Hf3RhCu2Al3 (space group P31m, #157), Ag dopant on a Rh site (Ag(Rh)), 1 out of 6
functional: DFT-LDA
DOS near EF (about ±0.4 eV): 0.619 states/eV per atom

Ta3Sn (space group Pm-3n), Li substituting for Sn, 1 in 8
functional: r²SCAN
DOS near EF (about ±0.4 eV): 1.011 states/eV per atom

Ti2RhN (space group R-3m, #166), P dopant on a N site (P(N)), 1 out of 7
functional: GGA-PBEsol
DOS near EF (about ±0.4 eV): 0.702 states/eV per atom

Ba4Ga2O (space group P21/m, #11), Al dopant on a Ga site (Al(Ga)) (7-fold site), 1 out of 8
functional: HSE03
DOS near EF (about ±0.4 eV): 0.668 states/eV per atom